Calculated properties

DFT-r2SCAN predicts that ZnCd2STe2 (C222) has a lowest ω_opt(Γ) (< 0 if imaginary) of 28.50 cm^-1. optB86b-vdW gives trigonal Hf₄Si₂CN (P-3m1) a mean atomic volume of 15.1 Å³/atom. DFT-HSE06 gives monoclinic ordered Sr₀.₅Ca₀.₅Al₂O₄ (Pm) a mean atomic volume of 10.7 Å³/atom. DFT-PBEsol gives monoclinic ordered Sn₀.₅Ge₁.₅C (Cm) (at 2 GPa) a lowest ω_opt(Γ) (< 0 if imaginary) of 67.74 cm^-1. PET-MAD-S 1.6 (machine-learned potential) predicts that tetragonal LiMg₂AlSe₄ (I-4) has a mean atomic volume of 24.6 Å³/atom. DD-RSH-CAM predicts that tetragonal ordered Mg₀.₅Hg₀.₅C₂N₂S₂ (I-4) has a computed direct gap Eg,dir of 5.433 eV. DFT-r2SCAN predicts that WNi2Au (P4/mmm) has a phonon contribution to the basal-plane electrical resistivity at 300 K of 8.860 micro-ohm cm, a c-axis ρe-ph at 300 K of 10.18 micro-ohm cm, an electron-phonon coupling constant λ of 0.278 and a mean free path of electrons at 300 K of 11.50 nm. DFT-PBEsol gives trigonal K₃HCl₂ (P-3m1) a computed direct gap Eg,dir of 4.132 eV. PET-OMAD-S (machine-learned potential) predicts that tetragonal YPd₄CuGa₂ (P4/mmm) has a VRH shear modulus G of 20.07 GPa, a modulus of elasticity (Hill average) of 57.40 GPa, a C11 of 183.5 GPa, a C12 of 94.90 GPa, a C13 of 128.8 GPa and a C33 of 155.2 GPa. rMGGAC gives tetragonal Sr₂CaSbCl₃ (P4/mmm) (remark: doubtful: the run may have ended in a false, metastable or unconverged electronic or spin state) a computed E_gap of 2.23 eV. DFT-PBEsol predicts that trigonal Ga₂NAs (P3m1) has a mean atomic volume of 16.6 Å³/atom. DFT-HSE06 gives trigonal Al₃PAs₂ (P3m1) an enthalpy of formation of -0.66 eV/atom. optB88-vdW gives rhombohedral ZnSb₂Se (R3m) a mean atomic volume of 29.6 Å³/atom. DFT (LDA) gives trigonal In₆P₃As₂Sb (P3m1) a mean atomic volume of 26.8 Å³/atom. DFT-PBEsol predicts that hexagonal HfAl₂ (P6/mmm) (on the lattice of YAl2) has an average nearest-neighbor distance ⟨dNN⟩ of 2.784 angstrom and an average distance from the Hf site to its 14 nearest neighbors of 3.184 angstrom. r2SCAN+D3(BJ)-ATM predicts that BiAlSb2S6 (R3m) (remark: doubtful) has a me* of 0.29 m_e. revPBE0 gives trigonal CsLiTeCl₆ (P312) (at 8 GPa) a computed E_gap of 3.56 eV. optB88-vdW predicts that trigonal CsSrInCl₆ (P312) has a C33 of 10.28 GPa, a C44 of 7.69 GPa, a VRH Poisson's ratio of 0.352, a polycrystalline longitudinal sound velocity of 2.622 km/s, a S-wave velocity of the polycrystalline material of 1.254 km/s and an elastic-constant Debye temperature TD of 126.9 K. HISS predicts that Sr2Mg2Zn3AgSi4 (Cm) has a computed E_gap of 0.00 eV. DFT-PBEsol predicts that orthorhombic RuWCN (Amm2) has a mean density of states in a window of roughly ±0.2 eV centred on EF of 0.491 states/eV per atom. WC gives tetragonal KNaCdTe₂ (I-4m2) a bulk elastic modulus of 19 GPa. r2SCAN+SOC predicts that MgTi4AlC2 (P-6m2) has an enthalpy of formation of -0.70 eV/atom. When BaO (Fm-3m) is measured, a = 5.54 Å (NaCl type) and the density is 5.992 g/cm³ (rock salt, 298 K, X-ray density). DFT-PBEsol predicts that rock salt barium monoxide has a unit-cell edge length a of 5.489 angstrom, a D_calc of 6.158 g/cm3, an average nearest-neighbor distance ⟨dNN⟩ of 2.745 angstrom and a shortest distance between barium and a neighbouring atom of 2.745 angstrom. DFT-HSE06 predicts that Tl2HSCl (P4mm) has a computed direct gap Eg,dir of 2.334 eV and a hole conductivity effective mass (directional harmonic mean) of 0.407 m_e.